amorphous 4:1:1 indium-gallium-zinc oxide, In atom (bonded to 6 O at 2.15 to 2.27 Å), defect-free, melt-quenched sample 3 by r2SCAN (remark: such values missed their lab check, which had only other elements; a learned potential made the glass) => ¹¹⁵In NMR quadrupolar coupling parameter C_Q 163 MHz, quadrupolar asymmetry parameter η_Q 0.45
amorphous indium gallium oxide with an atomic In:Ga ratio of 1:1, In atom (bonded to 6 O; 2.04 Å from the defect) at an O vacancy (charge +2; the missing O was bonded to 1 In and 3 Ga; nearest metals In at 2.0 Å, Ga at 2.3 Å, Ga at 2.5 Å, Ga at 2.6 Å and Ga at 2.9 Å) by HSE06 on r2SCAN geometries (remark: such values missed their lab check, which had only other elements; a learned potential made the glass) => ¹¹⁵In NMR quadrupolar coupling parameter C_Q -224 MHz
amorphous 4:2:3 indium-gallium-zinc oxide, In atom (bonded to 5 O at 2.06 to 2.25 Å), defect-free, melt-quenched sample 6 by HSE06 on r2SCAN geometries (remark: such values missed their lab check, which had only other elements; a learned potential made the glass) => ¹¹⁵In NMR quadrupolar coupling parameter C_Q 154 MHz
InGaZnO4 in the amorphous phase, In atom (bonded to 4 O; to 5 O without the defect; 2.44 Å from the defect) at an O vacancy holding one H (charge +1; as H on metal; the missing O was bonded to 3 In and 1 Zn; nearest metals Zn at 1.9 Å, In at 2.0 Å, In at 2.4 Å, In at 2.4 Å and Ga at 3.5 Å) by HSE06 on r2SCAN geometries (remark: such values missed their lab check, which had only other elements; a learned potential made the glass) => ¹¹⁵In NMR quadrupolar coupling parameter C_Q 352 MHz
amorphous indium zinc oxide with an atomic In:Zn ratio of 1:3, In atom (bonded to 5 O at 2.11 to 2.22 Å), defect-free, melt-quenched sample 1 by HSE06 on r2SCAN geometries (remark: such values missed their lab check, which had only other elements; a learned potential made the glass) => ¹¹⁵In NMR quadrupolar coupling parameter C_Q 245 MHz
In2O3 in the amorphous phase, In atom (bonded to 6 O; 3.33 Å from the defect) at interstitial H (charge +1; as a hydroxyl; nearest metals In at 2.4 Å, In at 2.4 Å, In at 2.8 Å, In at 2.9 Å and In at 3.3 Å) by r2SCAN (remark: such values missed their lab check, which had only other elements; a learned potential made the glass) => ¹¹⁵In NMR quadrupolar coupling parameter C_Q 183 MHz, quadrupolar asymmetry parameter η_Q 0.19
amorphous 1:1:2 indium-gallium-zinc oxide, In atom (bonded to 6 O at 2.14 to 2.36 Å), defect-free, melt-quenched sample 3 by r2SCAN with semicore states (remark: such values missed their lab check, which had only other elements; a learned potential made the glass) => ¹¹⁵In NMR quadrupolar coupling parameter C_Q -200 MHz
amorphous In-Ga-Zn oxide (In:Ga:Zn = 5:1:6), In atom (bonded to 5 O at 2.09 to 2.18 Å), defect-free, quenched sample 1 by LAK on r2SCAN geometries (remark: such values missed their lab check, which had only other elements; a learned potential made the glass) => ¹¹⁵In NMR quadrupolar coupling parameter C_Q 118 MHz